Simulation summary

At the HISS level, a (110) film of Pt₂RhTi₃ (~8 Å slab cut parallel to {110} of the tetragonal parent structure, with Au occupying the outermost Pt sites) shows a theoretical bandgap energy of 0.0 eV.

According to HISS, the (010) ordered Sc₀.₅Ga₀.₂₅Al₀.₂₅N surface [C2/m] (7.7 Å slab) has a theoretical bandgap energy of 2.5 eV.